DFT results

* WIn2PO8 (space group Cmmm, #65): MS1 average DOS within approximately ±0.4 eV of the Fermi level 0.207 states/eV per atom
* LaCo (space group Cmcm, #63): HSE06 hybrid DFT average DOS within approximately ±0.4 eV of the Fermi level 0.592 states/eV per atom, spin polarisation of the electronic states near the Fermi level 1.15 %, maximum spin magnetic moment on a single atom 1.750 μ_B
* YTiB4 (space group Pmmm, #47): r2SCAN meta-GGA average DOS within approximately ±0.4 eV of the Fermi level 0.228 states/eV per atom, Hill shear modulus 179.3 GPa, VRH Young's modulus 413.5 GPa, maximum phonon frequency at Γ (simulation cell) 889.8 cm⁻¹, enthalpy of mixing ΔH_mix from the P6/mmm end members YB2 and TiB2 100.3 meV per atom, Hill-averaged Poisson ratio 0.153
* TiV5C4N2 (space group C2): r2SCAN meta-GGA average DOS within approximately ±0.4 eV of the Fermi level 0.561 states/eV per atom, maximum phonon frequency at Γ (simulation cell) 728.0 cm⁻¹, enthalpy of mixing ΔH_mix from the Immm end members Ti3C2N and V3C2N 3.462 meV per atom
* PtSSe (space group P3m1, #156), 4 GPa: BEEF-vdW average DOS within approximately ±0.4 eV of the Fermi level 0.252 states/eV per atom
* W2Al2S7O (space group Imm2, #44): DFT (PBEsol) (remark: doubtful) average DOS within approximately ±0.4 eV of the Fermi level 0.324 states/eV per atom
* LiMgSc2Pt2 (space group P-1, #2): DFT (PBEsol) average DOS within approximately ±0.4 eV of the Fermi level 0.614 states/eV per atom, maximum phonon frequency at Γ (simulation cell) 494.0 cm⁻¹, enthalpy of mixing ΔH_mix from the Cmcm end members MgScPt and LiScPt -2.183 meV per atom
* IrRhPt10 (space group I4/mmm, #139), +3% equibiaxial strain in (001): r²SCAN+rVV10+SOC average DOS within approximately ±0.4 eV of the Fermi level 1.368 states/eV per atom
* MnS2 (space group Pa-3, #205): r²SCAN+rVV10 average DOS within approximately ±0.4 eV of the Fermi level 0.288 states/eV per atom, spin polarisation of the electronic states near the Fermi level -98.08 %, maximum spin magnetic moment on a single atom 1.134 μ_B; vs expt.: MnS2 (pyrite, Pa-3): ordered moment = 5 μB (for Mn)
* Zr8LiPdAg2 (space group I4/mmm, #139), sheared by +4.5% between the [100] and [001] axes: HSE12 average DOS within approximately ±0.4 eV of the Fermi level 0.406 states/eV per atom, strain-induced change in total energy 7.242 meV per atom, stress in shear 2.553 GPa
* HfZnGa2 (space group C2/m): WC average DOS within approximately ±0.4 eV of the Fermi level 0.279 states/eV per atom
* MnAu2 (space group I4/mmm, #139): DFT (PBEsol) (remark: doubtful: it relaxed to a cell whose proportions differ from the given one's by over 8%) average DOS within approximately ±0.4 eV of the Fermi level 0.332 states/eV per atom, spin polarisation of the electronic states near the Fermi level -5.31 %, maximum spin magnetic moment on a single atom 3.860 μ_B; vs expt.: ordered moment = 3.04 μB (tetragonal, for Mn, 290 K)
* ScIn3Bi2O4 (space group Amm2): HSE06 hybrid DFT average DOS within approximately ±0.4 eV of the Fermi level 0.202 states/eV per atom
* Hf3Zr3AuSn (space group R3, #146): DFT (PBEsol) average DOS within approximately ±0.4 eV of the Fermi level 0.808 states/eV per atom, Hill shear modulus 68.34 GPa, VRH Young's modulus 173.3 GPa, maximum phonon frequency at Γ (simulation cell) 245.9 cm⁻¹, enthalpy of mixing ΔH_mix from the Pm-3 end members Zr6AuSn and Hf6AuSn 3.052 meV per atom, Hill-averaged Poisson ratio 0.268
* Ga (space group R-3m, #166): DFT-LDA average DOS within approximately ±0.4 eV of the Fermi level 0.263 states/eV per atom
* PdCuP2 (space group P-3m1, #164): DFT (PBEsol) average DOS within approximately ±0.4 eV of the Fermi level 0.420 states/eV per atom, maximum phonon frequency at Γ (simulation cell) 318.6 cm⁻¹
* Sr2CaAu3Si6 (space group C2/m): HISS average DOS within approximately ±0.4 eV of the Fermi level 0.184 states/eV per atom
* NiZnAl4 (space group I41/amd, #141): r²SCAN+rVV10 average DOS within approximately ±0.4 eV of the Fermi level 0.295 states/eV per atom
* CSi13 (space group R3m, #160): r2SCAN meta-GGA average DOS within approximately ±0.4 eV of the Fermi level 0.039 states/eV per atom
* NbRu2In (space group Fm-3m, #225): r2SCAN meta-GGA average DOS within approximately ±0.4 eV of the Fermi level 0.205 states/eV per atom, maximum phonon frequency at Γ (simulation cell) 229.1 cm⁻¹
* HfZrAsP (space group R3m, #160): r2SCAN meta-GGA average DOS within approximately ±0.4 eV of the Fermi level 0.198 states/eV per atom
* Mg2PdAuAl (space group C2/c, #15): LDA (VWN) average DOS within approximately ±0.4 eV of the Fermi level 0.352 states/eV per atom
* MoZr3Nb2N6 (space group P-6m2, #187): r²SCAN+SOC average DOS within approximately ±0.4 eV of the Fermi level 0.431 states/eV per atom
* Ce2Co2Si5Ge (space group Amm2): HSE06 hybrid DFT average DOS within approximately ±0.4 eV of the Fermi level 0.443 states/eV per atom, enthalpy of mixing ΔH_mix from the I4mm end members CeCoGe3 and CeCoSi3 1.416 meV per atom